Calculated properties

Compound	Symmetry	Method	Excess enthalpy over a mechanical mixture of I4mm LaYO$_{2}$Te and I4mm LaLuO$_{2}$Te [meV/atom]
orthorhombic LuYLa$_{2}$O$_{4}$Te$_{2}$	#38	B3PW91	-0.107